Computed values

With optB88-vdW//rev-vdW-DF2, we obtain for the dissociation of PH3* into PH2* and H* on Si-terminated hexagonal MoSi2(10-11) (remark: the same calculation in rev-vdW-DF2 missed its lab check) an activation barrier from the adsorbed reactant of 0.50 eV and an energy of the transition state relative to the gas-phase reactant of -0.45 eV. Calculations on the reaction cyclo[CCHCH(O)CHCH]* → cyclo[CCCHCH(O)CH]* + H* on Rh(100) with optB88-vdW//rev-vdW-DF2 (remark: the same calculation in rev-vdW-DF2 missed its lab check) yield an activation barrier from the adsorbed reactant of 0.64 eV. With rev-vdW-DF2, we obtain for dissociation of adsorbed AlCl into adsorbed Al and Cl on Al/Rh-terminated RhAl(110) precovered with 7.9 P per nm² (cell cross-section 1.01 nm^2) (remark: this method missed its lab check on clean surfaces' barriers; the surface itself rearranges; the layer rearranges into a lower form than its reference; the layer has a lower arrangement that the search missed; the barrier may be too high, as the path starts above the reactants' lowest state; counts from the reactant's rearranged layer; the top may be too high, as its layer is in a higher form than the reactant's; the search may have missed a lower arrangement of the layer) an activation barrier from the adsorbed reactant of 1.96 eV. Calculations on Al(C2H5)Cl(ads) → AlCl(ads) + C2H5(ads) on η2-phase CuAl(001), Al/Cu-terminated, Miller indices referred to axes b < c < a with r2SCAN+rVV10//rev-vdW-DF2 (remark: the same calculation in rev-vdW-DF2 missed its lab check) yield an activation barrier from the adsorbed reactant of 0.76 eV. Calculations on the reaction SiH2I2* → SiH2I* + I* on Ni-terminated δ-Ni2Si(100) (axes b < a < c) precovered with 5.7 CO per nm² (cell cross-section 1.05 nm^2) with r2SCAN+rVV10//rev-vdW-DF2 (remark: the same calculation in rev-vdW-DF2 missed its lab check on clean surfaces' barriers; the layer rearranges into a higher form than its reference, and a lower one may exist; it may split as it lands) yield an activation barrier from the adsorbed reactant of 0.54 eV. With r2SCAN+rVV10//rev-vdW-DF2, we obtain for the reaction Ir(EtCp)(cod)* → Ir(cod)* + (EtCp)* on Ir(111) precovered with 3.7 CO per nm² (1.61 nm² cell, cod: 1,5-cyclooctadiene) (remark: the same calculation in rev-vdW-DF2 missed its lab check on clean surfaces' barriers; the barrier may be too high, as the path starts above the reactants' lowest state; DFT didn't follow the whole path) an activation barrier from the adsorbed reactant of 1.22 eV. Calculations on the reaction Al(iPr-amd)(CH3)* → Al(iPr-amd)* + CH3* on Al-terminated NiAl(100) (iPr-amd: N,N'-diisopropylacetamidinate) with rev-vdW-DF2 (remark: this method missed its lab check; a much lower path may exist) yield an activation barrier from the adsorbed reactant of 1.14 eV. Calculations on CH3NCH* dissociation into CH3N* and CH* on the Si/Ti-terminated Ti5Si3(0001) surface with optB88-vdW//rev-vdW-DF2 (remark: the same calculation in rev-vdW-DF2 missed its lab check; the program warned about an electronic state) yield an activation barrier from the adsorbed reactant of 1.05 eV. Calculations on SiH2I2* → SiHI2* + H* on Cl-precovered, Si-terminated CoSi2(111) (9.0 Cl/nm²) (cell cross-section 1.12 nm^2) with RPBE//rev-vdW-DF2 (remark: the surface itself rearranges; the layer rearranges into a higher form than its reference, and a lower one may exist; may include a further rebuilding of the surface; the reactant is unbound in this method, so this means little) yield an activation barrier from the adsorbed reactant of 3.20 eV. With r2SCAN+rVV10//rev-vdW-DF2, we obtain for the elementary step NbBr5* → NbBr4* + Br* on the Si-terminated (10-12) surface of NbSi2 at a preadsorbed Si coverage of 13.7 nm⁻² (cell cross-section 1.53 nm^2) (remark: the same calculation in rev-vdW-DF2 missed its lab check on clean surfaces' barriers; the surface itself rearranges; the layer has a lower arrangement that the search missed; the barrier may be too high, as the path starts above the reactants' lowest state) an activation barrier from the adsorbed reactant of 0.65 eV. Calculations on the reaction HfCp2Cl* → HfCpCl* + (Cp)* on Hf/N-terminated HfN(100) with rev-vdW-DF2 (remark: this method missed its lab check) yield an activation barrier from the adsorbed reactant of 0.11 eV. With optB88-vdW//rev-vdW-DF2, we obtain for the reaction Al(CH3CH(CH2)CH3)3F* → Al(CH3CH(CH2)CH3)2F* + CH3CH(CH2)CH3* on Al/Ru-terminated RuAl(110) (remark: the same calculation in rev-vdW-DF2 missed its lab check) an activation barrier from the adsorbed reactant of 0.40 eV. Calculations on the surface step SiHOC(CH3)(CHC(CH3)(O))* → acac* + SiH* on the Sc/Si-terminated ScSi(010) surface (axes c < a < b) (acac: acetylacetonate) with optB88-vdW//rev-vdW-DF2 (remark: the same calculation in rev-vdW-DF2 missed its lab check) yield an activation barrier from the adsorbed reactant of 0.38 eV. With optB88-vdW//rev-vdW-DF2, we obtain for the reaction Al(CH3)2Cl* → Al(CH3)2* + Cl* on Al-terminated γ-TiAl(110) precovered with 4.4 N(CH3)2 per nm² (1.37 nm² cell) (remark: the same calculation in rev-vdW-DF2 missed its lab check on clean surfaces' barriers; the saddle has no imaginary mode on a rigid slab; the layer rearranges into a higher form than its reference, and a lower one may exist) an activation barrier from the adsorbed reactant of 0.82 eV and an energy of the transition state relative to the gas-phase reactant of 0.17 eV. With RPBE//rev-vdW-DF2, we obtain for the reaction AlCpI* → AlI* + (Cp)* on Al/Cu-terminated θ-CuAl2(101) an activation barrier from the adsorbed reactant of 0.13 eV. With rev-vdW-DF2, we obtain for the reaction Mo((CH3)3CN)2(N(CH3)2)2* → Mo((CH3)3CN)2(CH3NCH2)(N(CH3)2)* + H* on Si-terminated Mo3Si(110) (remark: this method missed its lab check) an activation barrier from the adsorbed reactant of 0.92 eV.